Calculated properties

Within r2SCAN, titanium tantalum tungsten nitride (TiTa2W3N6) (space group P3m1, no. 156) is found to have a density of 14.04 g/cm³, a mean distance to the nearest neighbour of 2.178 Å, a lattice constant a of 2.891 Å, a lattice constant c of 17.07 Å and a mean distance from the W site to its 6 nearest neighbours of 2.182 Å.
Within HSE06, ordered RbNaSe0.5Te0.5 (space group P4mm, no. 99) is found to have a density of 3.405 g/cm³, a mean distance to the nearest neighbour of 3.212 Å, a lattice constant a of 5.028 Å, a lattice constant c of 8.167 Å and a mean distance from the Rb site to its 9 nearest neighbours of 3.745 Å.
Within r2SCAN, intermetallic CaMg (space group Pm-3m, no. 221) is found to have a density of 1.706 g/cm³, a mean distance to the nearest neighbour of 3.440 Å, a lattice constant a of 3.972 Å and a mean distance from the Mg site to its 8 nearest neighbours of 3.440 Å.
ordered ZnSe0.5Te0.5 (space group Pmmn, no. 59) was studied in r2SCAN, where its density equals 6.619 g/cm³, its mean distance to the nearest neighbour equals 2.671 Å, its lattice constant a equals 3.853 Å, its lattice constant b equals 5.565 Å, its lattice constant c equals 7.895 Å and its mean distance from the Zn site to its 6 nearest neighbours equals 2.769 Å.
zinc-blende boron monophosphide (-2% uniaxial strain along [110]) was studied in r2SCAN, where its density equals 3.021 g/cm³, its mean distance to the nearest neighbour equals 1.945 Å, its shortest distance from B to its first shell of neighbours equals 1.945 Å, its longest distance from B to its first shell of neighbours equals 1.963 Å and its mean transverse strain equals 0.212 %. In experiments on unstrained BP (F-43m), the density is 2.9 g/cm³.
ZnGa2SiAs2P2 (space group Fmm2, no. 42) was studied in HSE06, where its density equals 4.400 g/cm³, its mean distance to the nearest neighbour equals 2.336 Å, its lattice constant a equals 7.835 Å, its lattice constant b equals 7.844 Å, its lattice constant c equals 10.92 Å and its mean distance from As to its 4 nearest neighbours equals 2.420 Å.
Within r2SCAN, ordered Mg0.5Zn0.5S (space group R3m, no. 160) is found to have a density of 3.034 g/cm³, a mean distance to the nearest neighbour of 2.361 Å, a lattice constant a of 3.901 Å, a lattice constant c of 19.17 Å and a mean distance from the S site to its 4 nearest neighbours of 2.391 Å.
Heusler ScPd2Sn (space group Fm-3m, no. 225) (+1% uniaxial strain along [001]) was studied in r2SCAN, where its density equals 8.934 g/cm³, its mean distance to the nearest neighbour equals 2.833 Å, its shortest distance from Sn to its first shell of neighbours equals 2.833 Å, its longest distance from Sn to its first shell of neighbours equals 2.833 Å and its mean transverse strain equals -0.444 %.
intermetallic WIr2Ni (space group I4/mmm, no. 139) was studied in r2SCAN, where its density equals 18.99 g/cm³, its mean distance to the nearest neighbour equals 2.668 Å, its lattice constant a equals 3.854 Å, its lattice constant c equals 7.382 Å and its mean distance from the Ir site to its 12 nearest neighbours equals 2.687 Å.
Hf2RuPd (space group P4/mmm) was studied in PBEsol, where its density equals 13.68 g/cm³, its mean distance to the nearest neighbour equals 2.797 Å, its lattice constant a equals 3.202 Å, its lattice constant c equals 6.682 Å and its mean distance from the Pd site to its 8 nearest neighbours equals 2.848 Å.
intermetallic Nb8Cu3Ag (space group I4mm, no. 107) was studied in PBEsol, where its density equals 8.948 g/cm³, its mean distance to the nearest neighbour equals 2.723 Å, its lattice constant a equals 4.616 Å, its lattice constant c equals 18.15 Å, its mean distance from Cu to its 9 nearest neighbours equals 2.696 Å and its mean distance from Ag to its 9 nearest neighbours equals 2.706 Å.
tantalum monophosphide (space group Pnma, no. 62) was studied in PBEsol, where its density equals 11.20 g/cm³, its mean distance to the nearest neighbour equals 2.479 Å, its lattice constant a equals 5.937 Å, its lattice constant b equals 3.298 Å, its lattice constant c equals 6.415 Å and its mean distance from the Ta site to its 6 nearest neighbours equals 2.558 Å. When TaP (NbAs type, I41md) is measured, the density is 10.9 g/cm³.
Within PBEsol, CrPt (space group P4/mmm) (remark: not the ground state) is found to have a density of 15.55 g/cm³, a mean distance to the nearest neighbour of 2.635 Å, a lattice constant a of 2.635 Å, a lattice constant c of 3.799 Å and a mean distance from the Cr site to its 12 nearest neighbours of 2.653 Å.
Within r2SCAN, AgInZrSe3 (space group P21/m) is found to have a density of 5.949 g/cm³, a mean distance to the nearest neighbour of 2.745 Å, a lattice constant a of 8.604 Å, a lattice constant b of 3.943 Å, a lattice constant c of 9.495 Å and a β of the conventional cell of 107.3 °.
Within HSE06, Rb3ClI2 (space group P-3m1, no. 164) is found to have a density of 3.266 g/cm³, a mean distance to the nearest neighbour of 3.551 Å, a lattice constant a of 5.057 Å, a lattice constant c of 12.52 Å and a mean distance from the Rb site to its 6 nearest neighbours of 3.593 Å.
Within r2SCAN, yttrium indium copper oxide (Y2InCu3O6) (space group C2/m, no. 12) is found to have a density of 5.413 g/cm³, a mean distance to the nearest neighbour of 1.923 Å, a lattice constant a of 6.001 Å, a lattice constant b of 10.39 Å, a lattice constant c of 6.042 Å and a β of the conventional cell of 109.4 °.
calcium zinc selenide (Ca4ZnSe5) (space group I-4m2, no. 119) was studied in r2SCAN, where its density equals 3.181 g/cm³, its mean distance to the nearest neighbour equals 2.739 Å, its lattice constant a equals 4.443 Å, its lattice constant c equals 32.83 Å and its mean distance from the Ca site to its 4 nearest neighbours equals 2.823 Å.
ScAuSe2 (space group R3m) was studied in r2SCAN, where its density equals 7.059 g/cm³, its mean distance to the nearest neighbour equals 2.590 Å, its lattice constant a equals 3.944 Å, its lattice constant c equals 20.95 Å and its mean distance from the Au site to its 4 nearest neighbours equals 2.674 Å.
titanium palladium antimonide (Ti2PdSb3) (space group P-4m2, no. 115) was studied in r2SCAN, where its density equals 7.730 g/cm³, its mean distance to the nearest neighbour equals 2.823 Å, its lattice constant a equals 3.846 Å, its lattice constant c equals 8.242 Å and its mean distance from the Ti site to its 9 nearest neighbours equals 2.896 Å.
magnesium mercury oxide (Mg2HgO3) (space group I4/mmm, no. 139) was studied in PBEsol, where its density equals 7.152 g/cm³, its mean distance to the nearest neighbour equals 2.115 Å, its lattice constant a equals 3.192 Å, its lattice constant c equals 13.55 Å and its mean distance from the Hg site to its 6 nearest neighbours equals 2.307 Å.
Within r2SCAN+D3(BJ), Hf5C (space group R-3m) is found to have a density of 12.97 g/cm³, a mean distance to the nearest neighbour of 2.687 Å, a lattice constant a of 3.219 Å, a lattice constant c of 38.72 Å and a mean distance from the Hf site to its first shell of neighbours of 3.026 Å.
Within r2SCAN, intermetallic Nb8Cu (space group I4/mmm, no. 139) is found to have a density of 8.556 g/cm³, a mean distance to the nearest neighbour of 2.797 Å, a lattice constant a of 9.621 Å, a lattice constant c of 3.383 Å and a mean distance from the Cu site to its 14 nearest neighbours of 2.982 Å.
Within r2SCAN, double perovskite K2LiAlH6 (-0.8% biaxial strain in the (001) plane) is found to have a density of 1.685 g/cm³, a mean distance to the nearest neighbour of 1.996 Å, a shortest distance from Li to its first shell of neighbours of 2.086 Å, a longest distance from Li to its first shell of neighbours of 2.140 Å and a strain normal to the (001) plane of 0.676 %. Experiment gives unstrained K2LiAlH6 (R-3m) a density of 1.571 g/cm³.
Within PBEsol, PrOF (space group P4/nmm, no. 129) is found to have a density of 7.586 g/cm³, a mean distance to the nearest neighbour of 2.335 Å, a lattice constant a of 3.507 Å, a lattice constant c of 6.262 Å and a mean distance from the O site to its 13 nearest neighbours of 2.769 Å. In the lab, PrOF (phase not stated) shows a density of 6.4 g/cm³.